hexagonal gallium(III) sulfide (P6_1), C atom occupying a S lattice site (site 3 of 3), 1 out of 18 | mBEEF | net μ_spin per cell 2 μB | maximum local spin moment 0.866 μB
MoVSe4 (Pm), 2D sheet, 2 monolayers | r2SCAN | E_vac − EF 5.6 eV